Simulation summary

interstitial Ni atom in normal-density a-SiO2 generated by bond switching, averaged over cells with only the lowest-energy site of each counted by DD-PBE0 on r2SCAN geometries (remark: not checked against measurements; the glass is a bond-switching model) → (+/2+) thermodynamic transition level above the valence band edge 4.65 eV, (-/+) thermodynamic transition level above the valence band edge 7.47 eV
amorphous GaZnO_x (Ga/Zn = 1/2), O atom (bonded to 1 Ga and 3 Zn; 2.86 Å from the defect) at an O vacancy holding one H (charge +1; as H on metal; the missing O was bonded to 1 Ga and 3 Zn; nearest metals Ga at 1.8 Å, Zn at 2.0 Å, Zn at 2.3 Å, Zn at 3.1 Å and Ga at 3.4 Å) by HSE06 on r2SCAN geometries (remark: such values missed their lab check; a learned potential made the glass; includes a lasting rearrangement of the glass; the sign means little, as η is near 1) → oxygen-17 quadrupolar coupling C_Q -2.29 MHz
amorphous Ga-Zn oxide (Ga:Zn = 1:1), O atom (neighbours Ga at 1.83 Å (which has 4 O), Ga at 1.88 Å (4 O), Ga at 1.90 Å (4 O)), defect-free, quenched sample 6, 1 eV broadening, energy scale calibrated to ZnO's measured peak by r2SCAN with half a core hole (remark: such values missed their lab check; a learned potential made the glass) → O K-edge XANES onset energy at σ = 0.25 Mb 532.92 eV, intensity-weighted mean energy of the O K-edge absorption (528–548 eV) 539.67 eV, position of the 1st of 2 absorption peaks at the O K edge 535.5 eV, E_peak (O K-edge XAS, 2nd of 2 peaks) 539.2 eV
Ti-site co-substituted α-PbO2-type TiO2 (1 Be + 2 Sb, 16-f.u. cell), lowest in energy of the arrangements tried, cell shape and volume relaxed by HSE06 on r2SCAN+rVV10 geometries (remark: the same calculation in r2SCAN+rVV10 missed its lab check; the rutile cell is partly reconstructed; the rutile cell can't hold a distortion that may lower it; the α-PbO2-type cell is partly reconstructed; these methods wrongly put other TiO2 phases below rutile; the α-PbO2-type cell's phonons weren't tested) → total energy with respect to the rutile phase 16.7 meV per formula unit
gas-phase ligand-exchange TS for WH(O)2Cl + SiH4 → WH2(O)2 + SiH3Cl, singlet reaction channel by ωB97X-D3(BJ) → d(Si–Cl) of the forming bond 2.37 angstrom, forming-bond Si-Cl Mayer BO 0.62
dissociation of Mo(CH2CHCHCH2)3* into Mo(CH2CHCHCH2)2* and CH2CHCHCH2* on the Mo(110) surface precovered with CH2CHCHCH2 at 1.7 nm⁻², in-plane cell area 1.75 nm² by RPBE//rev-vdW-DF2 (remark: the barrier may be far too high, as the path may not begin at the reactant's lowest pose; a lower path, on which other bonds change too, may exist; only an estimate, as no saddle converged) → transition-state energy relative to the adsorbed reactant 1.61 eV
Ni substituting for Si at the coincidence interface of tetragonal WSi2(110) with Ti-terminated TiN(111), one solute atom per 0.71 nm², matched at 4:9 surface cells, rotated by 0.2°, TiN strained by 1.2% and 0.4% by RPBE (remark: the same calculation in r2SCAN missed its lab check; an idealized interface, with no sites tried inside the TiN; the conductor would break within itself first) → Rice-Wang change in work of separation per solute atom, solute on the WSi2 fracture surface (negative if embrittling) -0.68 eV
scandium-doped HfO2 in the polar Pca2_1 phase, Sc on 6.25% of cation sites with compensating V_O on 1.56% of O sites, (111) thin film, 0% epitaxial strain, one Hf30Sc2O63 SQS supercell, lowest unconstrained path found for ferroelectric switching of 32 f.u. by r2SCAN+rVV10 (remark: not checked against measurements) → energy barrier for polarization reversal 44.1 meV per formula unit
titanium(IV) carbide (Fm-3m), V_Ti–He complex by r2SCAN (remark: not checked against measurements; the lone vacancy reconstructs, with host C displaced off the lattice sites) → common logarithm of the vacancy content per matrix atom that puts half of the He in He–vacancy complexes at 100 °C -43.8, common logarithm of the vacancy content per matrix atom that puts half of the He in He–vacancy complexes at 400 °C -24.1, common logarithm of the vacancy content per matrix atom that puts half of the He in He–vacancy complexes at 800 °C -15.0
amorphous InZnO_x (In/Zn = 1/5), Zn atom (bonded to 4 O; 3.98 Å from the defect) at an O vacancy (charge +2; the missing O was bonded to 4 Zn; nearest metals Zn at 2.0 Å, Zn at 2.1 Å, Zn at 2.3 Å, Zn at 2.5 Å and Zn at 3.3 Å) by r2SCAN (remark: such values missed their lab check; a learned potential made the glass; includes a lasting rearrangement of the glass) → nuclear quadrupole coupling constant C_Q of ⁶⁷Zn 7.4 MHz, electric field gradient asymmetry parameter 0.41
amorphous In-Ga-Zn oxide (In:Ga:Zn = 2:3:1), In atom (with a share of the trapped electrons; neighbours O at 2.12, 2.19, 2.21 and 2.49 Å; nearest metal In at 2.70 Å; 3.76 Å from the defect) at interstitial H (charge -1; as a hydroxyl; nearest metals Ga at 2.4 Å, Ga at 2.5 Å, In at 2.6 Å, Ga at 2.8 Å and In at 3.2 Å) by LAK on r2SCAN geometries (remark: such values missed their lab check, which had only other elements; a learned potential made the glass; the structure isn't a minimum in HSE06; metals trap two of the electrons, and in HSE06 such forms are almost never as stable as charge +1) → C_Q(¹¹⁵In) -307 MHz, electric field gradient asymmetry parameter 0.24
a shorted capacitor of tetragonal (P4mm) KNbO3 (001) between Pt(001) electrodes, 16 cation planes thick, ending in NbO2 below and KO above, fcc Pt strained to fit the film, abrupt single-domain model, polarized toward the top interface, planes counted from the interface that the polarization points away from by r2SCAN+rVV10 (remark: not checked against measurements) → mean Bader charge per cation in cation plane 7 2.85 e, mean Bader charge per cation in cation plane 8 0.83 e, mean Bader charge per cation in cation plane 9 2.84 e, mean Bader charge per cation in cation plane 10 0.83 e, mean Bader charge per cation in cation plane 11 2.85 e, mean Bader charge per cation in cation plane 12 0.83 e
rhenium (P6_3/mmc), isolated 4.02 nm thick (0001) slab, 18 atomic layers thick, [1-100] transport direction, T = 300 K by PBEsol + non-self-consistent spin-orbit coupling on rescaled r2SCAN geometries (remark: not checked against measurements; a lower magnetic state may have been missed) → width-normalised Sharvin conductance G_Sh/W 49.0 G₀/nm, ballistic conductance per unit cross-sectional area 0.948 ×10¹⁵ S/m², ballistic conductance per area normalized to the bulk value 0.973, bulk-normalized conductivity (CRTA, same τ as bulk) 0.959
diarsenic triselenide (C2/m), Nb on the As site (Nb_As), at the 4i position with 6 Se nearest neighbours at 2.68 Å on average by HSE06 → d_NN(Nb–Se) at q = +2 2.39 angstrom, off-center distance of the Nb dopant, charge state +2 0.01 angstrom, d_NN(Nb–Se) at q = +1 2.53 angstrom, off-center distance of the Nb dopant, charge state +1 0.10 angstrom, d_NN(Nb–Se) at q = 0 2.63 angstrom, off-center distance of the Nb dopant, charge state 0 0.18 angstrom
a-SiO2 (4.1 OH/nm²), band of the bend of OH bonded to Si (mixed with the motion of the slab's own bonds; the 3rd highest in wavenumber of 3 such; one mode per cell) at the reacting site before the step O-H* + SiMe3(NMe2) → O-SiMe2(NMe2)* + CH4, in-plane cell area of 1.5 nm² by PBEsol (remark: such values missed their lab check in r2SCAN+rVV10; one small patch, and a learned potential made the glass; less sure, as it couples to atoms that were held) → harmonic wavenumber 814 1/cm
amorphous In-Ga-Zn oxide (In:Ga:Zn = 1:1:2), O atom (neighbours Ga at 1.97 Å (which has 4 O), Ga at 1.98 Å (4 O), Zn at 1.99 Å (4 O), In at 2.31 Å (5 O); 1.99 Å from the defect) at an O vacancy (charge +2; the missing O was bonded to 1 Ga and 3 Zn; nearest metals Zn at 1.7 Å, Zn at 2.4 Å, Ga at 2.4 Å, Zn at 3.0 Å and Ga at 3.3 Å) by LAK with a full core hole on r2SCAN geometries (remark: such values missed their lab check; a learned potential made the glass; includes a lasting rearrangement of the glass) → chemical shift of the O K absorption edge onset vs. the same atom with the defect absent 0.17 eV, O K-edge XAS centroid shift vs. the same atom in the defect-free structure 0.17 eV
MgO (Fm-3m), Tc on Mg's site, charge +3, spin 1, about D4h symmetry, nucleus: O with 1 Tc at 2.01 Å and 5 Mg at 2.16 to 2.28 Å, 2.01 Å from the atom with the most spin, mean of 2 alike by HSE06 → ¹⁷O Fermi contact term -3.20 MHz, anisotropic ¹⁷O hyperfine coupling constant b (A∥ = a + 2b) 4.80 MHz, eQV_zz/h at the ¹⁷O nucleus -3.46 MHz, asymmetry parameter η 0.00, net spin within the atom's Voronoi cell 0.104 electrons, site-projected net spin of s character (PAW sphere) 0.001 electrons
an extra La atom in amorphous MgSiO3, charge +3, mean over cells by DD-PBE0 on r2SCAN geometries (remark: not checked against measurements; a learned potential made the glass; a lower path may be missing) → energy barrier to migrate 10 Å from the most stable site 3.92 eV
hydroxylated monoclinic HfO2(-111) slab carrying 2.3 terminal OH groups, 2.3 bridging OH groups and 2.3 H2O molecules per square nanometer of surface, O atom (bonded to Mo) of intact adsorbed MoO2Cl2, adsorbate coverage of 0.76 per nm² by r2SCAN ΔSCF on r2SCAN+rVV10 geometries (remark: its lab check passed, but had no case like this; a bond of the surface opens) → binding energy E_b of the oxygen 1s level with respect to the vacuum level of the surface without adsorbates (calibrated to one measured line) 535.96 eV, O 1s chemical shift referenced to the substrate's own O 1s line 1.22 eV, initial-state component of the O 1s binding energy shift with respect to the substrate line 1.67 eV, core-hole screening contribution to the O 1s BE shift relative to the substrate signal -0.45 eV
gaseous RhCp(py), name: (cyclopentadienyl)(pyridine)rhodium by G0W0@ωB97X-D3(BJ)//ωB97X-D3(BJ) (remark: not checked against measurements) → IE of occupied level 25, numbered from the top with degenerate levels merged 28.3 eV
HBr on H-terminated 4H-SiC(000-1), all top-layer C dangling bonds capped by H, undissociated, 1.02 molecules/nm² by r2SCAN+rVV10 → net Bader charge of the adsorbate -0.01 e, ΔE_vac on adsorption 0.35 eV
extra O atom at an interstitial site near the amorphous ZrO2/amorphous Al2O3 interface, 2.7 Å from interface 1 inside amorphous Al2O3, coordinated by 1 Al + 1 O in the +2 charge state and by 2 Al + 1 Zr in the -2 state by HISS (remark: one site in one model; a metastable level in HSE06; the same calculation in HSE06 missed its lab check) → +2/+1 trap level above the valence band edge of amorphous ZrO2 2.03 eV, +1/0 trap level above the valence band edge of amorphous ZrO2 1.62 eV
gas-phase dissociative ionization e⁻ + CrCp(CO)(NO) → Cr(CO)(NO)⁺ + Cp + 2 e⁻ by B2GP-PLYP-D3(BJ)//ωB97X-D3(BJ) (remark: not checked against measurements) → E_th (thermochemical, 0 K) 10.40 eV
O3 on Cl- and NH-terminated β-Si3N4(0001) (6.0 and 6.0 per nm², respectively), undissociated, 0.67 molecules/nm² by r2SCAN+rVV10 (remark: at best metastable, as a reacted form is lower in r2SCAN+rVV10) → E_def(surface) 0.01 eV, ΔE_def of the adsorbate 0.00 eV, adsorbate-surface interaction energy E_int at the adsorbed geometry -0.23 eV, ΔE_c,nl on adsorption (nonlocal dispersion term) -0.14 eV, change in zero-point energy upon adsorption 0.03 eV, highest harmonic vibrational frequency of the adsorbate 1206 1/cm